| formula | space group | system | method | remark | highest phonon wavenumber at q = 0 (without LO–TO splitting) [cm^-1] |
|---|---|---|---|---|---|
| Ir₂FeCr | I4̄m2, tetragonal | - | PET-OMat-S (machine-learned potential) | without LO-TO splitting | 234 |
| Bi₂Sr₂O₇ | Imma, orthorhombic | -1% (010) biaxial strain | r2SCAN | without LO-TO splitting | 695 |